DFT results

formula	symmetry	functional	result	experiment
F4 In1 Zn1	P1, no. 1	r²SCAN	electronic part of the relative permittivity (ε_el) 3.19; ionic dielectric constant 12.7; refractive index (RI) 1.79; double refraction 0.203; below-bandgap Fresnel reflectance 0.080; electronic polarizability α_e 7.51 Å³ per formula unit	-
F3 H4 N1 O1 Ti1	Pma2, no. 28	HSE06	electronic part of the relative permittivity (ε_el) 2.96; refractive index (RI) 1.72; double refraction 0.394; below-bandgap Fresnel reflectance 0.070; electronic polarizability α_e 8.32 Å³ per formula unit	-
Ge2 O5 Sr1	C2/c, no. 15	HSE06	electronic part of the relative permittivity (ε_el) 3.43; refractive index (RI) 1.85; double refraction 0.051; below-bandgap Fresnel reflectance 0.089; electronic polarizability α_e 10.3 Å³ per formula unit	-
F1 P1 Sr1 Zn1	P4/nmm, no. 129	HSE06	electronic part of the relative permittivity (ε_el) 6.00; refractive index (RI) 2.45; double refraction 0.564; below-bandgap Fresnel reflectance 0.176; electronic polarizability α_e 10.8 Å³ per formula unit	-
O2 Sc2 Te1	I4/mmm, no. 139	r²SCAN	electronic part of the relative permittivity (ε_el) 8.58; ionic dielectric constant 45.4; refractive index (RI) 2.93; double refraction 0.455; below-bandgap Fresnel reflectance 0.241; electronic polarizability α_e 13.9 Å³ per formula unit	-
Nd2O3	P-3m1	r²SCAN	electronic part of the relative permittivity (ε_el) 4.39; ionic dielectric constant 16.0; refractive index (RI) 2.10; double refraction 0.036; below-bandgap Fresnel reflectance 0.125; electronic polarizability α_e 9.81 Å³ per formula unit	refractive index = 1.95 (at 2000 nm)
N2 W1	Fd3̄m, no. 227	HSE06	electronic part of the relative permittivity (ε_el) 7.57; refractive index (RI) 2.75; double refraction 0.000; below-bandgap Fresnel reflectance 0.218; electronic polarizability α_e 12.6 Å³ per formula unit	-
CuBe2GaS4	I-42m	r²SCAN	electronic part of the relative permittivity (ε_el) 5.99; ionic dielectric constant 2.42; refractive index (RI) 2.45; double refraction 0.022; below-bandgap Fresnel reflectance 0.176; electronic polarizability α_e 19.6 Å³ per formula unit	-
Bi1 La1 O4	I4₁/a, no. 88	r²SCAN	electronic part of the relative permittivity (ε_el) 5.02; ionic dielectric constant 30.9; refractive index (RI) 2.24; double refraction 0.041; below-bandgap Fresnel reflectance 0.147; electronic polarizability α_e 12.3 Å³ per formula unit	-
F6 Pd1 Pt1	R3̄, no. 148	HSE06	electronic part of the relative permittivity (ε_el) 3.28; refractive index (RI) 1.81; double refraction 0.069; below-bandgap Fresnel reflectance 0.083; electronic polarizability α_e 10.8 Å³ per formula unit	-
As4 Ba1 Mg5	P3̄m1, no. 164	HSE06	electronic part of the relative permittivity (ε_el) 8.56; refractive index (RI) 2.93; double refraction 0.112; below-bandgap Fresnel reflectance 0.241; electronic polarizability α_e 41.0 Å³ per formula unit	-
La3 Mn1 O6	Cmc2₁, no. 36	r2SCAN+U and HSE06	electronic part of the relative permittivity (ε_el) 4.14; ionic dielectric constant 19.0; refractive index (RI) 2.03; double refraction 0.051; below-bandgap Fresnel reflectance 0.116; electronic polarizability α_e 19.5 Å³ per formula unit	-